1. [Cu(C₉H₆NO)(H₂O)](aq), T-shaped, singlet, ligand bound by 1 phenolic O and 1 ring N; ligand, in any protonation state: 8-hydroxyquinolinate: B3LYP-D4/C-PCM with 12 explicit outer waters mean length of the bonds between Cu and the ligand's endocyclic N 1.936 angstrom, mean Cu–O(phenolic) bond length 2.288 angstrom, mean Cu–O(water) bond distance 1.940 angstrom, number of H-bonds donated to outer-shell waters 2, total number of HBs accepted from the outer solvating waters 4